r2SCAN predicts that trigonal YOF has a mass density of 5.23 g cm⁻³, an energy relative to competing phases of -28 meV per atom and a cohesion energy of 6.82 eV atom⁻¹. Experiment gives it a density of 5.23 g/cm³ (rhombohedral, powder, X-ray density, X-ray diffraction).
optB86b-vdW gives Sn$_4$Sb$_2$Te in R$\bar{3}$m a mass density of 6.62 g cm⁻³, an energy relative to competing phases of 12 meV per atom and a total DOS at the Fermi energy of 0.24 per eV per atom.
r2SCAN gives CsAu$_2$Zn in R$\bar{3}$m a mass density of 8.30 g cm⁻³, an energy relative to competing phases of 51 meV per atom, a cohesion energy of 2.53 eV atom⁻¹ and a total DOS at the Fermi energy of 0.27 per eV per atom.
r2SCAN gives MgBeS2 in I-42d a mass density of 2.23 g cm⁻³, an energy relative to competing phases of 63 meV per atom and a cohesion energy of 4.24 eV atom⁻¹.